With r²SCAN+rVV10, we obtain for δ-NbN(100) on cubic GeTe(100) a minimum interfacial distance of 2.98 Å and an interfacial dipole shift of -0.32 eV. With r²SCAN+rVV10, we obtain for PtSi(100) on GaP(110) a minimum interfacial distance of 2.21 Å and an interfacial dipole shift of 0.31 eV.